Simulation summary

formula, system, functional, remark, result
Ru(0001) slab with an ordered (2×2) overlayer of O adatoms in threefold hcp positions (¼ monolayer), "N atom (bonded to 2 C and Si, and to Ru of the surface) of intact adsorbed SiH3(NMe2), at a coverage of 0.99/nm²", r²SCAN+rVV10, "at best metastable, as a reacted form is lower", bond length N-C 1.49 Å; bond length N-Si 1.80 Å; bond length N-Ru (to the surface) 2.40 Å; height above the adsorbate-free surface's top heavy atom 1.3 Å
(101) surface of α-cristobalite SiO2 with a single-silanol density of 4.9 nm⁻², "N atom (in C10H24MoN3; bonded to 2 C and Mo) of the adsorbed product of the step O-H* + Mo(NtBu)2(NMe2)2 → O-Mo(NtBu)2(NMe2)* + HNMe2, at a coverage of 0.61/nm²", r²SCAN+rVV10, the product may have lower forms, bond length N-C 1.45 Å; bond length N-Mo 1.94 Å; height above the adsorbate-free surface's top heavy atom 2.1 Å
non-crystalline HfO2 carrying 6.7 OH per nm² of surface, "N atom (bonded to 2 C, and to Hf of the surface) of intact adsorbed pyridine, at a coverage of 0.84/nm²", r²SCAN+rVV10, "one small patch, and a learned potential made the glass", bond length N-C 1.34 Å; bond length N-Hf (to the surface) 2.52 Å; height above the adsorbate-free surface's top heavy atom -1.4 Å
"bare Si(100), with buckled dimers (p(2×2))", "N atom (bonded to 2 C and Zr, and to Si of the surface; one of 2 alike) of intact adsorbed Zr(NMe2)4, coverage 0.85 per nm²", r²SCAN+rVV10, -, bond length N-C 1.48 Å; bond length N-Zr 2.38 Å; bond length N-Si (to the surface) 1.84 Å; height above the adsorbate-free surface's top heavy atom 1.4 Å
bare Ir(111), "N atom (in C6H18N3Si; bonded to 2 C and Si, and to Ir of the surface; one of 2 alike) of reacted SiH(NMe2)3 (split into C6H18N3Si (on Ir) and H (on Ir)), coverage 0.98 per nm²", r²SCAN+rVV10, other products may be lower, bond length N-C 1.48 Å; bond length N-Si 1.84 Å; bond length N-Ir (to the surface) 2.19 Å; height above the adsorbate-free surface's top heavy atom 2.3 Å
bare (100) face of TiN, "N atom (bonded to 2 C, and to Ti of the surface) of intact adsorbed pyridine, at a coverage of 0.86/nm²", r²SCAN+rVV10, -, bond length N-C 1.41 Å; bond length N-Ti (to the surface) 2.07 Å; height above the adsorbate-free surface's top heavy atom 2.0 Å
hydroxyl-terminated α-Al2O3(0001) at a bridging OH coverage of 15.3 nm⁻², "N atom (bonded to 2 C and Zr; accepting an H bond from O; one of 3 alike) of intact adsorbed Zr(NMe2)4, at a coverage of 0.73/nm²", r²SCAN+rVV10, -, bond length N-C 1.45 Å; bond length N-Zr 2.11 Å; hydrogen-bond length from H to its acceptor (accepted from O) 1.79 Å; height above the adsorbate-free surface's top heavy atom 2.6 Å
non-crystalline InGaZnO4 carrying 6.9 OH per nm² of surface, "N atom (in C11H24N3Zr; bonded to 2 C and Zr, and to Ga of the surface) of reacted ZrCp(NMe2)3 (turned into C11H24N3Zr (with H from the slab, on Ga and O)), at a coverage of 0.86/nm²", r²SCAN+rVV10, "one small patch, and a learned potential made the glass; the surface is metastable, as it has a lower form; other products may be lower", bond length N-C 1.47 Å; bond length N-Zr 2.33 Å; bond length N-Ga (to the surface) 2.03 Å; height above the adsorbate-free surface's top heavy atom 1.3 Å
bare RuAl(110), "N atom (bonded to 3 C, and to Ru of the surface) of intact adsorbed NMe3, coverage 1.00 per nm²", r²SCAN+rVV10, -, bond length N-C 1.48 Å; bond length N-Ru (to the surface) 2.34 Å; height above the adsorbate-free surface's top heavy atom 2.5 Å
clean C54-TiSi2(001) slab, "N atom (in C12H29N3Ta; bonded to C and Ta) of reacted Ta(NtBu)(NEt2)3 (split into C12H29N3Ta (on Si and Ti) and C4H10N (on Si and Ti)), at a coverage of 0.64/nm²", r²SCAN+rVV10, "the thin slab distorts; the surface is metastable, as it has a lower form; other products may be lower", bond length N-C 1.43 Å; bond length N-Ta 1.80 Å; height above the adsorbate-free surface's top heavy atom 3.2 Å
a-Si3N4 with 4.3 NH2/nm² and 4.3 NH/nm², "N atom (bonded to 2 C and Mo; 1.8 Å above the adsorbate-free surface's top heavy atom) of intact adsorbed Mo(NMe2)4, at a coverage of 0.86/nm²", r²SCAN+rVV10, "one small patch, and a learned potential made the glass; the surface is metastable, as it has a lower form; partly dissociated, with a bond stretched by over 18%; a bond of the surface opens", bond length N-C 1.45 Å; bond length N-Mo 1.95 Å